| Crystal | Symmetry | Case | Functional | Remark | Result |
|---|---|---|---|---|---|
| Mo5Si3 | I4/mcm, tetragonal | - | DFT (PBEsol) | not checked against measurements | Schottky defect formation energy per formula unit, non-interacting defects 10.81 eV; formation energy of a well-separated antisite pair 2.70 eV; E_FP(Mo) for a non-interacting vacancy and interstitial 7.35 eV; E_FP(Si) for a non-interacting vacancy and interstitial 6.42 eV |
| Al3Ni | Pnma, orthorhombic | - | DFT (PBEsol) | not checked against measurements | Schottky defect formation energy per formula unit, non-interacting defects 5.82 eV; formation energy of a well-separated antisite pair 2.66 eV; E_FP(Al) for a non-interacting vacancy and interstitial 4.00 eV; E_FP(Ni) for a non-interacting vacancy and interstitial 2.21 eV |
| NbSi2 | P6_222, hexagonal | - | DFT (PBEsol) | not checked against measurements | Schottky defect formation energy per formula unit, non-interacting defects 7.51 eV; formation energy of a well-separated antisite pair 6.59 eV; E_FP(Nb) for a non-interacting vacancy and interstitial 8.38 eV; E_FP(Si) for a non-interacting vacancy and interstitial 5.91 eV |
| Al3Ti | I4/mmm, tetragonal | Strukturbericht D0_22 | RPBE | not checked against measurements | Schottky defect formation energy per formula unit, non-interacting defects 7.65 eV; formation energy of a well-separated antisite pair 2.45 eV; E_FP(Al) for a non-interacting vacancy and interstitial 4.24 eV; E_FP(Ti) for a non-interacting vacancy and interstitial 5.67 eV |
| IrAl | Pm-3m | - | DFT (r2SCAN) | not checked against measurements; pairs of vacancies form at almost no cost in this crystal | Schottky defect formation energy per formula unit, non-interacting defects -0.21 eV; formation energy of a well-separated antisite pair 6.11 eV; E_FP(Ir) for a non-interacting vacancy and interstitial 8.17 eV; E_FP(Al) for a non-interacting vacancy and interstitial 8.80 eV |
| Pd2Al3 | P-3m1 | - | DFT (PBEsol) | not checked against measurements | Schottky defect formation energy per formula unit, non-interacting defects 8.21 eV; formation energy of a well-separated antisite pair 2.89 eV; E_FP(Pd) for a non-interacting vacancy and interstitial 1.45 eV; E_FP(Al) for a non-interacting vacancy and interstitial 2.56 eV |
| CuAl2 | I4/mcm, tetragonal | - | DFT (r2SCAN) | not checked against measurements | Schottky defect formation energy per formula unit, non-interacting defects 3.28 eV; formation energy of a well-separated antisite pair 1.36 eV; E_FP(Cu) for a non-interacting vacancy and interstitial 2.07 eV; E_FP(Al) for a non-interacting vacancy and interstitial 3.43 eV |